Calculated properties

tetragonal tantalum pentoxide in I4/mmm (at 5 gigapascals) was studied in PBEsol, where its ΔV/V$_0$ equals -3.170 %. Within r2SCAN, rhombohedral Al$_2$O$_6$SrTi in R32 (at 2.5 gigapascals) is found to have a ΔV/V$_0$ of -1.408 %. Within r2SCAN, hexagonal O$_6$PbSn$_2$Sr in P$\bar{6}$m2 (at 3 gigapascals) is found to have a ΔV/V$_0$ of -3.422 %. Within PBE, tetragonal MgMnSe$_2$ in P$\bar{4}$m2 (at 0.5 gigapascals) is found to have a ΔV/V$_0$ of -1.052 %. hexagonal AlB$_5$P$_6$ in P$\bar{6}$2m (at 2 gigapascals) was studied in PBE+D3(BJ), where its ΔV/V$_0$ equals -5.456 %. tetragonal PbTe$_2$Zn in I4/mcm (at 2 gigapascals) was studied in PBEsol, where its ΔV/V$_0$ equals -3.765 %. HfSiC2 in P63mc (at 7.5 GPa) was studied in PBEsol, where its ΔV/V$_0$ equals -3.916 %. Within r2SCAN+D3(BJ), CdI2-type hafnium diselenide (at 3 gigapascals) is found to have a ΔV/V$_0$ of -7.178 %.